Simulation summary

Task: estimate the spin-polarised G0W0 from HSE06 (with r2SCAN+U's spin-orbit coupling added) result for calcite-type vanadium borate (start: HSE06).
Answer: QP band gap Eg (G0W0/HSE06, with SOC) 3.59 eV, exchange splitting of the conduction band minimum from G0W0 on top of HSE06 including spin-orbit coupling 1.24 eV and offset of the lowest unoccupied d level above the conduction band edge from HSE06-based G₀W₀ including spin-orbit coupling 0.00 eV

Task: estimate the spin-polarised G0W0 from HSE06 (with r2SCAN+U's spin-orbit coupling added) result for monoclinic CuCdO₂ [#14] (start: HSE06).
Answer: QP band gap Eg (G0W0/HSE06, with SOC) 2.01 eV, exchange splitting of the conduction band minimum from G0W0 on top of HSE06 including spin-orbit coupling 0.00 eV and offset of the lowest unoccupied d level above the conduction band edge from HSE06-based G₀W₀ including spin-orbit coupling 1.66 eV